Within vdW-DF-cx, a two-dimensional structure of ordered GeSe0.5Te0.5 (+0.75% in-plane biaxial strain) is found to have a strain-induced change in total energy of 0.725 meV/atom and a mean in-plane 2D stress (positive = tensile) of 0.344 N/m.
Within r2SCAN, Sc2OS2 (space group P4/nmm) (+1.2% isotropic strain within the (001) plane) is found to have a strain-induced change in total energy of 3.238 meV/atom and a ⟨σ∥⟩ (tension positive) of 2.509 GPa.
Within HSE06, MoMn2Al5 (space group I4/mmm) (-3% uniaxial strain parallel to [100]) (remark: doubtful) is found to have a strain-induced change in total energy of 6.194 meV/atom and a uniaxial normal stress (compression negative) of -4.189 GPa.
Within PET-OMat-S (machine-learned potential), Mg12Zn2In3Ga (space group P-6) (+1% isotropic strain within the (10-10) plane) is found to have a strain-induced change in total energy of 0.999 meV/atom and a ⟨σ∥⟩ (tension positive) of 0.747 GPa.
Within PET-OMAD-S (machine-learned potential), Sc2TiNbGe2 (space group P-4m2) (-3% biaxial strain in the (001) plane) is found to have a strain-induced change in total energy of 19.38 meV/atom and a ⟨σ∥⟩ (tension positive) of -6.009 GPa.
Within PET-OMat-S (machine-learned potential), BaSrRh2O6 (space group P3m1) (+3.6% biaxial strain in the (0001) plane) is found to have a strain-induced change in total energy of 14.51 meV/atom and a ⟨σ∥⟩ (tension positive) of 3.951 GPa.
CaScSb2 (space group I4/mmm) (+2.4% biaxial strain in the (001) plane) was studied in PET-OMat-S (machine-learned potential), where its strain-induced change in total energy equals 8.442 meV/atom and its ⟨σ∥⟩ (tension positive) equals 1.875 GPa.
delta-tungsten mononitride (+4.5% shear deformation between [0001] and [1-100]) was studied in CHGNet 0.3.0 (machine-learned potential), where its strain-induced change in total energy equals 4.584 meV/atom and its σ_shear equals 2.696 GPa.
Ga6TeSe2S3 (space group P3m1) (+1.5% uniaxial strain along [1-100], other dimensions held) was studied in PET-OMat-S+D3(BJ) (machine-learned potential), where its strain-induced change in total energy equals 1.516 meV/atom and its uniaxial normal stress (compression negative) equals 1.336 GPa.
ZnS (space group P3m1) (-0.8% biaxial strain in the (11-20) plane) was studied in Stillinger-Weber (force field), where its strain-induced change in total energy equals 0.797 meV/atom and its ⟨σ∥⟩ (tension positive) equals -0.850 GPa.
ScCu3O6 (space group Cmmm) (-1% uniaxial strain parallel to [010]) was studied in SevenNet-0 (machine-learned potential), where its strain-induced change in total energy equals 0.602 meV/atom and its uniaxial normal stress (compression negative) equals -1.841 GPa.
Within r2SCAN, Sn2Ge5Te7 (space group R-3m) (+1% uniaxial strain parallel to [0001]) is found to have a strain-induced change in total energy of 0.515 meV/atom and a uniaxial normal stress (compression negative) of 0.676 GPa.